Simulation summary

PBE run on B4 zinc oxide, neutral missing zinc atom (VZn), 36-atom cell finished: mean radial shift ⟨Δr⟩ of the defect's first neighbours (negative if inward) = 0.217 Å, largest displacement magnitude among host-lattice atoms = 0.279 Å
PBE run on Ge₂SiSn [R3m], (112̄0) slab, 6.2 Å film, hydrogen-capped finished: electron affinity χ = 3.4 eV
PBE run on wurtzite InN [P63mc], Sn substituting for In, 25% Sn finished: a-axis lattice constant = 3.605 Å, c-axis length = 5.790 Å, average distance from the dopant site to its 4 nearest neighbors = 2.171 Å, atomic volume change ΔΩ/Ω0 = 2.011 %
PBE run on CoPd [P4/mmm] finished: (ρλ)_avg over directions = 6.356 10⁻¹⁶ Ω m², ρ0λ within the basal plane = 6.346 10⁻¹⁶ Ω m², product of resistivity and electron mean free path along the c direction = 6.378 10⁻¹⁶ Ω m², enthalpy of mixing ΔH_mix with respect to pure Fm3̄m palladium and Fm3̄m cobalt = 63.02 meV/atom
SCAN run on Sc4S3Se3, sheet finished: electron affinity χ = 5.0 eV
PBE run on NaLiNb2O6 [R3] finished: a-axis lattice constant = 5.393 Å, c-axis length = 14.00 Å
PBEsol run on AlBNSb [R3m], (112̄0) slab, 8.5 Å film finished: vacuum work function = 4.3 eV
PBE run on HfNbCN [R3m], Zr substituting for Hf, 7.69% Zr finished: density of electronic states g(E) within roughly 0.4 eV on either side of the Fermi level = 0.326 states/eV per atom
r2SCAN run on IrLaSi₃ [I4mm], neutral iridium-on-silicon antisite defect (IrSi) (5-fold site), 25-atom cell finished: mean radial shift ⟨Δr⟩ of the defect's first neighbours (negative if inward) = -0.008 Å, largest displacement magnitude among host-lattice atoms = 0.044 Å
PBEsol run on Ba₂CuO₃ [Immm], (001) slab, 19.4 Å film finished: surface energy per unit area = 0.5 J m⁻²
r2SCAN run on L21 AlMn₂V, (110) slab, 4.1 Å film (remark: doubtful) finished: net spin moment = 1.0 μB/atom
PBEsol run on GeHfO₈SiSn [P1̄] (remark: doubtful: it includes the strain energy of another functional's geometry) finished: ΔEf = -2.4 eV/atom
r2SCAN+rVV10 run on Se₆TaTi₂ [C2/m] finished: ΔEf = -1.2 eV/atom
LDA run on Al₄O₁₀TiZr [Amm2] finished: ΔEf = -3.4 eV/atom
PBEsol run on Ge₂Si₃Sn [P3m1], (112̄0) slab, 8.1 Å film, hydrogen-capped finished: E_vac − E_VBM = 4.6 eV
PBE run on Ag₂Pd [C2/m], (100) slab, 6.9 Å film finished: vacuum work function = 4.7 eV